{"formula": "ditungsten nitride (W2N)", "sg": "I41/amd", "case": "W-site Ni", "xc": "r2SCAN", "Bader charge on Ni [e]": -0.04, "Ni site moment, m(Ni) [μ_B]": 0, "relaxation volume [Å^3]": -0.8, "shortest Ni-N interatomic distance [angstrom]": 2.19, "shortest Ni-W interatomic distance [angstrom]": 2.54}
{"formula": "O vacancy with added H near the interface of Al2O3 on GaAs(001) terminated by As", "case": "1.8 Å from the upper As-terminated (001) face of GaAs, interface 1, into amorphous Al2O3", "xc": "r2SCAN", "remark": "one site in one model; a metastable level in HSE06; the glass itself may hold the carrier; its depth differs with its charge; the same calculation in HSE06 missed its lab check", "energy of the +1/0 transition level relative to the valence-band edge of GaAs [eV]": 0.71}
{"formula": "reaction Mo((CH3)3CN)2(N(CH3)2)2(NH3)* → Mo((CH3)3CN)2(N(CH3)2)2(NH2)* + H* on Mo/N-terminated β-Mo2N(001)", "xc": "rev-vdW-DF2", "remark": "this method missed its lab check; the program warned about an electronic state; a much lower path may exist", "forward barrier Ea,fwd, referenced to the adsorbed reactant [eV]": 2.47}
{"formula": "post-reaction complex for the gas-phase ligand metathesis IrH3F3 + AlH3 → IrH4F2 + AlH2F", "case": "spin-3/2 state", "xc": "ωB97M-V//ωB97X-D3(BJ)", "remark": "not checked against measurements; a species has a lower, rearranged form; strong spin-orbit coupling is left out; a species is a high-lying quartet, not what would really form", "enthalpy change from the free reactants at 298 K [kJ/mol]": -457.1}
{"formula": "amorphous oxide of In and Ga in the atomic ratio 1:1", "case": "Ga atom (bonded to 4 O; 3.95 Å from the defect) at an O vacancy holding one H (charge -1; as H on metal; the missing O was bonded to 3 In and 1 Ga; nearest metals In at 1.6 Å, Ga at 1.7 Å, In at 2.4 Å, In at 2.4 Å and Ga at 3.6 Å)", "xc": "HSE06 on r²SCAN geometries", "remark": "such values missed their lab check; a learned potential made the glass; metals trap two of the electrons, and in HSE06 such forms are almost never as stable as charge +1", "quadrupole interaction constant C_Q of the ⁷¹Ga nucleus [MHz]": 17.0}
{"formula": "Al(N(CH3)2)(acac) adsorbed on Al/Cu-terminated η2-CuAl(001) (axes b < c < a)", "case": "acac: acetylacetonate", "xc": "r²SCAN+rVV10//rev-vdW-DF2", "remark": "the same calculation in rev-vdW-DF2 missed its lab check", "formation energy relative to Al(s), CH4(g), H2O(g), NH3(g) and H2(g) [eV]": 3.37}
{"formula": "antiferrodistortive strontium titanate", "case": "Ti-site Cr, charge state -1, total spin 3/2, approximate point group C1", "xc": "r²SCAN on HSE06 geometries", "remark": "some of the distortion may be the host's own; its structure isn't quite that of the measured centre", "combined contribution of all chromium atoms to the net spin magnetisation [electrons]": 2.66, "combined contribution of all oxygen atoms to the net spin magnetisation [electrons]": 0.18, "combined contribution of all strontium atoms to the net spin magnetisation [electrons]": 0.01, "combined contribution of all titanium atoms to the net spin magnetisation [electrons]": 0.16}
{"formula": "zircon-type ZrSiO4", "case": "O-site N, spin state with total moment 2 μB for defect charge +3 and 1 μB for defect charge +2, metastable form of the defect at charge +2", "xc": "DD-r²SCAN", "remark": "one charge is never the lowest (negative U); the same atoms are lower as another defect", "total mass-weighted distortion ΔQ (+3/+2) [amu^½ Å]": 3.75, "maximum displacement of any atom between the q = +3 and q = +2 geometries [angstrom]": 0.60}
{"formula": "amorphous Ga-Zn oxide (Ga:Zn = 2:1)", "case": "O atom (bonded to 2 Ga; 1.65 Å from the defect) at interstitial H (charge +1; as a hydroxyl; nearest metals Zn at 2.3 Å, Ga at 2.4 Å, Zn at 2.5 Å, Ga at 2.7 Å and Ga at 3.2 Å)", "xc": "r2SCAN", "remark": "such values missed their lab check; a learned potential made the glass; includes a lasting rearrangement of the glass", "electric quadrupole coupling constant C_Q of the O-17 nucleus [MHz]": -4.20, "EFG tensor asymmetry": 0.87}
{"formula": "wurtzite GaN", "sg": "P63mc", "case": "interstitial Zn, neutral, 1e20 defects/cm³, 300 K, relaxation-time approximation", "xc": "r²SCAN + T-matrix and Boltzmann transport", "remark": "this method missed its lab check", "frequency at which the cumulative κL reaches 50% of its total [THz]": 1.8, "mean free path below which phonons carry 50% of the heat [nm]": 1100}
{"formula": "hafnon (hafnium silicate)", "case": "Si-site Ba", "xc": "DD-RSH-CAM", "max. stable charge state q [e]": 3, "lowest stable charge state [e]": -2}
{"formula": "H3O⁺-mediated Sn–O bond hydrolysis in Sn(OH)3–OSn(OH)3 (SnO2 cluster model) in aqueous solution", "case": "explicit solvation by 6 extra waters, 1 molar etchant, hydrolytic mechanism", "xc": "PBE0-D3(BJ)/SMD//B3LYP-D4", "remark": "this method missed its lab check; the metal has fewer neighbors than in many solids, so may react far more easily than its film; the metal may hold too few waters; ωB97M-V's barriers on metals are below measured ones; forms with a further bridge, which can be much lower, were left out", "free energy of activation ΔG_act (25 °C, max. rise from reactants or any prior minimum) [kJ/mol]": 50.8, "log10(k_Eyring/s⁻¹) per bond at 25 °C with 1 mol/L etchant": 3.9}
{"formula": "wurtzite ZnO with In on 8.33% of the cation sites and compensating vacancies on 4.17% of the cation sites", "case": "stress-free, one quasi-random Zn42In4O48 cell, single domain", "xc": "PBEsol", "remark": "not checked against measurements; the gap is narrow, which makes responses unsure", "stiffness tensor element c11 [GPa]": 174, "stiffness tensor element c12 [GPa]": 107, "stiffness tensor element c13 [GPa]": 88, "stiffness tensor element c33 [GPa]": 137, "stiffness tensor element c44 [GPa]": 34}
{"formula": "oxygen vacancy (V_O) in amorphous indium yttrium oxide with In:Y = 5:1", "case": "per-site values, averaged", "xc": "HSE06 (relaxed in HSE06) + transition-state theory with r²SCAN prefactors", "remark": "a learned potential made the glass; not checked against measurements", "lg(k/s⁻¹) of lowest-barrier vacancy hopping at 100 °C in charge state +2": 4.1, "lg(k/s⁻¹) of lowest-barrier vacancy hopping at 250 °C in charge state +2": 6.6, "lg(k/s⁻¹) of lowest-barrier vacancy hopping at 400 °C in charge state +2": 8.0}
{"formula": "amorphous oxide of In and Zn in the atomic ratio 1:3", "case": "hydroxyl's O at interstitial H (charge +1)", "xc": "LAK with a full core hole on r²SCAN geometries", "remark": "such values missed their lab check; a learned potential made the glass; some sites include a lasting rearrangement of the glass", "defect-induced shift of the O K-edge XAS onset for the same atom (highest of 31 sites) [eV]": 2.34, "1σ spread in the O K-edge onset shift across 31 sites [eV]": 0.25, "O K-edge onset shift relative to the same atom without the defect, averaged over the 6 sites bonded to 2 In and 1 Zn [eV]": 1.72, "O K-edge onset shift relative to the same atom without the defect, averaged over the 4 sites bonded to 1 In and 1 Zn [eV]": 1.74, "O K-edge onset shift relative to the same atom without the defect, averaged over the 8 sites bonded to 1 In and 2 Zn [eV]": 1.89, "ΔE_onset(O K-edge), defect minus pristine at the same atom, mean of 12 sites bonded to 3 Zn [eV]": 1.82}
{"formula": "Nb4N3", "sg": "I4/mmm", "case": "Ni diffusion by exchange with a vacancy, substituting for Nb, as a complex with a vacant Nb site", "xc": "optB86b-vdW on r²SCAN geometries", "remark": "not checked against measurements", "solute–vacancy binding enthalpy at 0 K (positive when the pair is bound) [eV]": 0.43}
{"formula": "unfunctionalized MgO(100)", "case": "ordered monolayer of the sulfonic acid C10H5F17O3S (R-SO3H → RSO3* + H*, R = 1H,1H,2H,2H-perfluorodecyl, H* on a surface anion), molecules packed at 3.25 per nm², 2 to a cell", "xc": "rev-vdW-DF2", "remark": "this kind of calculation missed its lab check; such changes were mostly too negative", "Φ_coated − Φ_uncoated (step in E_vac at zero band bending) [eV]": 1.64}
{"formula": "Ta", "sg": "P42/mnm", "case": "C trapped at a vacancy, the lowest of the inequivalent Ta sites, C next to 7 Ta, host Ta displaced off the lattice sites", "xc": "r2SCAN", "remark": "rough, from a coarse k-mesh", "relaxation volume [Å^3]": -6.4}
{"formula": "silicon (Si)", "case": "B-Pt pair (B(Si)–Pt(Si)), total spin moment of 1 μB in the 0 charge state and 0 μB in the -1 charge state", "xc": "HSE06 + one-dimensional multiphonon theory", "remark": "from an extrapolated curve; other routes probably dominate; such values missed their lab check badly, and real capture can be far faster", "electron trapping cross-section at room temperature, direct multiphonon mechanism, trap charge 0 before capture [cm²]": 4.8e-19, "electron trapping cross-section at 150 K, direct multiphonon mechanism, trap charge 0 before capture [cm²]": 3.4e-20, "electron trapping cross-section at 450 K, direct multiphonon mechanism, trap charge 0 before capture [cm²]": 2.5e-18, "nonradiative electron capture coefficient at room temperature, direct multiphonon emission, for a center initially in charge state 0 [cm³/s]": 9.9e-12, "Ea of the electron capture cross section around 300 K, defect initially in charge state 0 [eV]": 0.11}
{"formula": "IGZO (InGaZnO4)", "sg": "P2/m", "case": "Li-F pair (Li(Zn)–F(i)), no cation disorder, net spin moment per supercell 4 μB in charge state +2 and 3 μB in charge state +1", "xc": "DD-r²SCAN", "remark": "the same atoms are lower as another defect; such values missed their lab check", "Eem^vert (e⁻ capture, initial q = +2) [eV]": 1.93, "vertical hole photoionization energy of the defect in charge state +2 [eV]": 2.15}
{"formula": "amorphous In-Ga-Zn oxide (In:Ga:Zn = 3:1:1)", "case": "O atom (bonded to 3 In and 1 Zn; 3.16 Å from the defect) at interstitial H (charge +1; as a hydroxyl; nearest metals Zn at 2.4 Å, Zn at 2.4 Å, In at 2.7 Å, In at 2.9 Å and Ga at 3.0 Å)", "xc": "HSE06 on r²SCAN geometries", "remark": "such values missed their lab check; a learned potential made the glass", "electric quadrupole coupling constant C_Q of the O-17 nucleus [MHz]": -1.54}
{"formula": "ZrCl4 on the W-ended clean WC(0001) slab", "case": "1.14 intact molecules per nm²", "xc": "vdW-DF2", "remark": "partly dissociated, with a bond stretched by over 18%; at best metastable, as a reacted form is lower in r2SCAN+rVV10", "shortest bond from adsorbate Zr to surface W [angstrom]": 2.90}
{"formula": "aq. H2O2 oxidation of Si(GeH3)(OH)2-GeH3 (Si-Ge bond, SiGe cluster model)", "case": "single-step oxidation, etchant concentration 1 mol L⁻¹, no added explicit H2O", "xc": "ωB97M-V/C-PCM//B3LYP-D4", "remark": "this method missed its lab check; the change with temperature is unreliable; ωB97M-V's barriers for Ge and SiGe are far above those from measured etch rates", "log10(k_Eyring/s⁻¹) per bond at 80 °C with 1 mol/L etchant": -8.2}
{"formula": "perovskite BaZrO3 with 1 Al for Zr and 1 interstitial H in 8 formula units", "case": "lowest arrangement found, stress-free, space group Pm", "xc": "r²SCAN+rVV10", "remark": "not checked against measurements; its symmetry isn't settled", "calculated Eg [eV]": 3.56}
{"formula": "near-interface P vacancy, Al2O3 on In-terminated (001) InP", "case": "4.9 Å into the InP from interface 2, the lower cation-terminated (001) face of InP against Al2O3, at a site bonded to 4 In", "xc": "r2SCAN", "remark": "one site in one model; a metastable level in HSE06; the same calculation in HSE06 missed its lab check", "energy of the +3/+2 transition level relative to the valence-band edge of InP [eV]": 0.33, "energy of the +1/0 transition level relative to the valence-band edge of InP [eV]": 0.81, "energy of the 0/-1 transition level relative to the valence-band edge of InP [eV]": 0.67}
{"formula": "hexagonal La2O3", "sg": "P-3m1", "case": "Ni on La's site, net spin 2 μB at charge -1 and 1 μB at charge -2, in a metastable form at charge -2", "xc": "DD-r²SCAN", "remark": "it has rearranged away from the named sites; one vibration describes it poorly; the host also self-traps holes; such barriers missed their lab check, and real ones can be far lower", "Marcus barrier height for hole trapping at the defect with charge -2 [eV]": 1.29}
{"formula": "α-GeSe", "sg": "Pnma", "case": "Sn on Se's site, with the pure elements as reservoirs", "xc": "HSE06", "remark": "not checked against measurements", "E_f(q = +4, EF = E_VBM) [eV]": 1.16, "E_f(q = +2, EF = E_VBM) [eV]": 1.52}
{"formula": "chlorine interstitial close to the amorphous SiO2/amorphous InGaZnO4 interface", "case": "within amorphous InGaZnO4, 0.1 Å off interface 2, attached to 1 O in charge state q = +1, to 1 In and 1 Si in charge state q = -1", "xc": "HISS", "remark": "one site in one model; a metastable level in HSE06; the same calculation in HSE06 missed its lab check", "E(+1/0) − EV, with EV of amorphous InGaZnO4 [eV]": 2.48, "E(0/-1) − EV, with EV of amorphous InGaZnO4 [eV]": 1.33}
{"formula": "amorphous HfO2 with 6.7 F per nm²", "case": "Hf atom (bonded to 3 N and 5 C, and to F of the surface) of intact adsorbed HfCp(NMe2)3, coverage 0.84 per nm²", "xc": "PBEsol ΔSCF on r²SCAN+rVV10 geometries", "remark": "its lab check passed, but had no case like this; one small patch, and a learned potential made the glass; the surface is metastable, as it has a lower form; less sure for a transition metal in a compound", "Hf 4f7/2 chemical shift referenced to the substrate's own Hf 4f7/2 line [eV]": 0.17}
{"formula": "WN", "sg": "Pm-3m", "case": "dissolved Ga, rich limits set by the pure elements or spontaneous vacancies, ignoring other compounds", "xc": "r2SCAN", "remark": "not checked against measurements", "W-rich equilibrium activation enthalpy of interstitial diffusion, with its most stable site as the zero of energy [eV]": 5.63, "N-rich equilibrium activation enthalpy of interstitial diffusion, with its most stable site as the zero of energy [eV]": 5.63}
{"formula": "germanium (Ge)", "case": "S-O pair (S(Ge)–O(i)), at the measured lattice, charge +1, spin 1/2, about C1 symmetry, nucleus: Ge with 4 Ge at 2.44 to 2.45 Å, 6.08 Å from the atom with the most spin", "xc": "HSE06", "integrated spin magnetization in the atom's Voronoi volume [electrons]": 0.023, "integrated s spin density inside the atomic PAW sphere [electrons]": 0.005, "Np↑ − Np↓ in the atom's PAW sphere [electrons]": 0.009}
{"formula": "hydroxylated β-Ga2O3(010) (5.8 terminal OH/nm², 5.8 bridging OH/nm²)", "case": "surface O atom (bonded to 2 Ga, and to Ga of the adsorbate; 1.8 Å below the adsorbate-free surface's top heavy atom) beside the adsorbed product of the step O-GaMe2* + H2O → O-GaMe(OH)* + CH4 (earlier: GaMe3 binds at O-H and loses Me as CH4), surface coverage 0.73 nm⁻²", "xc": "PBEsol ΔSCF on r²SCAN+rVV10 geometries", "remark": "its lab check passed, but had no case like this; the product may have lower forms", "O 1s BE (vs. E_vac of the adsorbate-free surface, one-point calibration to experiment) [eV]": 536.12, "O 1s chemical shift referenced to the substrate's own O 1s line [eV]": 0.35}